{"compound": "PbGe2O6", "space_group": "P-31m", "method": "r2SCAN meta-GGA", "ρ [g/cm3]": 7.67, "energy relative to the most stable decomposition products [meV per atom]": 5, "cohesive energy of the solid [eV atom⁻¹]": 4.61}
{"compound": "LaYPd2As2O2", "space_group": "P4mm", "method": "r2SCAN meta-GGA", "ρ [g/cm3]": 7.29, "energy relative to the most stable decomposition products [meV per atom]": 67, "cohesive energy of the solid [eV atom⁻¹]": 5.48, "electronic density of states at the Fermi level N(EF) [per eV per atom]": 0.37}
{"compound": "Na3Ta8N12", "space_group": "C2/m", "method": "r2SCAN meta-GGA", "ρ [g/cm3]": 10.62, "energy relative to the most stable decomposition products [meV per atom]": 58, "cohesive energy of the solid [eV atom⁻¹]": 6.57, "electronic density of states at the Fermi level N(EF) [per eV per atom]": 0.16}
{"compound": "NdCuCl4", "space_group": "I41/a", "method": "r2SCAN+rVV10", "ρ [g/cm3]": 4.20, "energy relative to the most stable decomposition products [meV per atom]": 35}
{"compound": "WSb6O12", "space_group": "R-3", "method": "r2SCAN meta-GGA", "ρ [g/cm3]": 4.75, "energy relative to the most stable decomposition products [meV per atom]": 109, "cohesive energy of the solid [eV atom⁻¹]": 4.52}
{"compound": "NiMoN2", "space_group": "P63/mmc", "method": "r2SCAN meta-GGA", "ρ [g/cm3]": 8.04, "energy relative to the most stable decomposition products [meV per atom]": 2, "cohesive energy of the solid [eV atom⁻¹]": 5.28, "electronic density of states at the Fermi level N(EF) [per eV per atom]": 0.07}
{"compound": "orthorhombic ZnSiN2", "space_group": "Pna21", "method": "r2SCAN+rVV10", "ρ [g/cm3]": 4.93, "energy relative to the most stable decomposition products [meV per atom]": -213, "cohesive energy of the solid [eV atom⁻¹]": 5.04}
{"compound": "PdZrTe", "space_group": "P4/nmm", "method": "DFT (PBEsol)", "ρ [g/cm3]": 8.69, "energy relative to the most stable decomposition products [meV per atom]": 154, "electronic density of states at the Fermi level N(EF) [per eV per atom]": 0.37}
{"compound": "BaSnO3", "space_group": "P63/mmc", "method": "r2SCAN meta-GGA", "ρ [g/cm3]": 6.88, "energy relative to the most stable decomposition products [meV per atom]": 30, "cohesive energy of the solid [eV atom⁻¹]": 5.20, "measured": "BaSnO3 (cubic, Pm-3m): density 7.24 g/cm³ (298 K)"}
{"compound": "PdBi3", "space_group": "Ccce", "method": "r2SCAN meta-GGA", "ρ [g/cm3]": 11.03, "energy relative to the most stable decomposition products [meV per atom]": 47, "cohesive energy of the solid [eV atom⁻¹]": 2.85, "electronic density of states at the Fermi level N(EF) [per eV per atom]": 0.45}
{"compound": "SrPoO3", "space_group": "P212121", "method": "r2SCAN meta-GGA", "ρ [g/cm3]": 6.91, "energy relative to the most stable decomposition products [meV per atom]": -25, "cohesive energy of the solid [eV atom⁻¹]": 4.47}
{"compound": "BaSr2V2O8", "space_group": "R-3m", "method": "r2SCAN meta-GGA", "ρ [g/cm3]": 4.77, "cohesive energy of the solid [eV atom⁻¹]": 6.02}
{"compound": "CaZrS3", "space_group": "C2/m", "method": "r2SCAN+rVV10", "ρ [g/cm3]": 3.14, "cohesive energy of the solid [eV atom⁻¹]": 5.50}
{"compound": "CuZn19SnGe19N40", "space_group": "P1", "method": "r2SCAN meta-GGA", "ρ [g/cm3]": 6.11, "energy relative to the most stable decomposition products [meV per atom]": 28}
{"compound": "ThP2O7", "space_group": "P-1", "method": "r2SCAN meta-GGA", "ρ [g/cm3]": 3.91, "energy relative to the most stable decomposition products [meV per atom]": 12, "cohesive energy of the solid [eV atom⁻¹]": 6.23, "measured": "ThP2O7 (α, cubic, Pa-3): density 4.06 g/cm³ (powder)"}
{"compound": "Ti47VGe47B", "space_group": "Pm", "method": "r2SCAN meta-GGA", "ρ [g/cm3]": 6.27, "energy relative to the most stable decomposition products [meV per atom]": 57, "cohesive energy of the solid [eV atom⁻¹]": 4.92, "electronic density of states at the Fermi level N(EF) [per eV per atom]": 0.24}